First-principles data

Meep, on r2SCAN run on Hf5Ge3C (P6_3/mcm) finished: wire-grid polarisation extinction ratio for 365 nm light = 35.2 dB, wire-grid polarizer transmittance at 365 nm = 64 %
Meep, on r2SCAN+U with the gap of HSE06 run on ordered Hf0.8Ti0.2O (P31m) finished: wire-grid polarisation extinction ratio for 365 nm light = 30.3 dB, wire-grid polarizer transmittance at 365 nm = 65 %
Meep, on r2SCAN run on TiOs2Si (Fm-3m) finished: wire-grid polarisation extinction ratio for 365 nm light = 50.5 dB, wire-grid polarizer transmittance at 365 nm = 54 %
Meep, on r2SCAN run on IrOs2Re4 (P2_1/m) finished: wire-grid polarisation extinction ratio for 365 nm light = 46.2 dB, wire-grid polarizer transmittance at 365 nm = 61 %
Meep, on r2SCAN with the gap of HSE06 run on Pd3MgO7 (P-1) finished: wire-grid polarisation extinction ratio for 365 nm light = 22.0 dB, wire-grid polarizer transmittance at 365 nm = 68 %
Meep, on r2SCAN run on SnRu4Sc3 (Im-3m) finished: wire-grid polarisation extinction ratio for 365 nm light = 59.8 dB, wire-grid polarizer transmittance at 365 nm = 59 %
Meep, on r2SCAN with the gap of HSE06 run on PtSi3P4 (I-42m) finished: wire-grid polarisation extinction ratio for 365 nm light = 46.0 dB, wire-grid polarizer transmittance at 365 nm = 61 %
Meep, on r2SCAN run on Re2HfB (Cmcm) finished: wire-grid polarisation extinction ratio for 365 nm light = 44.5 dB, wire-grid polarizer transmittance at 365 nm = 62 %
Meep, on r2SCAN+U with the gap of HSE06 run on Ti2O2Te (I4/mmm) finished: wire-grid polarisation extinction ratio for 365 nm light = 27.7 dB, wire-grid polarizer transmittance at 365 nm = 65 %
Meep, on r2SCAN run on Ru2SrAs2 (I4/mmm) finished: wire-grid polarisation extinction ratio for 365 nm light = 15.8 dB, wire-grid polarizer transmittance at 365 nm = 64 %
Meep, on r2SCAN with the gap of G₀W₀@r2SCAN run on Ru3OsGa4Al4 (C2), gap: G0W0, wavelength: 365, period: 100, width: 30, height: 150 finished: wire-grid polarisation extinction ratio for 365 nm light = 41.7 dB, wire-grid polarizer transmittance at 365 nm = 62 %
Meep, on r2SCAN run on Ga4Co3Fe (P4/mmm) finished: wire-grid polarisation extinction ratio for 365 nm light = 23.5 dB, wire-grid polarizer transmittance at 365 nm = 66 %
Meep, on r2SCAN run on InSc2TlTe3Se (R3m) finished: wire-grid polarisation extinction ratio for 365 nm light = 42.6 dB, wire-grid polarizer transmittance at 365 nm = 61 %
Meep, on r2SCAN with the gap of HSE06 run on TmGeO (P-3m1) finished: wire-grid polarisation extinction ratio for 365 nm light = 36.9 dB, wire-grid polarizer transmittance at 365 nm = 59 %
Meep, on r2SCAN with the gap of HSE06 run on 2H-Ge0.5Si0.5 finished: wire-grid polarisation extinction ratio for 365 nm light = 29.4 dB, wire-grid polarizer transmittance at 365 nm = 42 %
Meep, on r2SCAN+D4 run on NbGaSi (Fdd2) finished: wire-grid polarisation extinction ratio for 365 nm light = 34.5 dB, wire-grid polarizer transmittance at 365 nm = 63 %